Computed values

- melt-quenched amorphous InGaZnO4 (quench rate 270 K/ps), Zn atom (neighbours O at 1.88, 2.02, 2.04 and 2.13 Å; H at 1.70 Å; nearest metal Zn at 2.71 Å; 1.7 Å from the defect) at interstitial H (charge 0; as H on metal; nearest metals Zn at 1.7 Å, Zn at 1.7 Å, Zn at 2.6 Å, Zn at 2.7 Å and Zn at 3.0 Å): HSE06 on r2SCAN geometries (remark: a learned potential made the glass; the isotropic part lacks core polarization; this form is never the stable one in HSE06) Fermi contact term a_iso for ⁶⁷Zn -28.3 MHz, ⁶⁷Zn hyperfine principal value (smallest in magnitude) -15.0 MHz, intermediate-magnitude ⁶⁷Zn A-tensor principal component -27.2 MHz, principal value of A(⁶⁷Zn) with the largest magnitude -42.6 MHz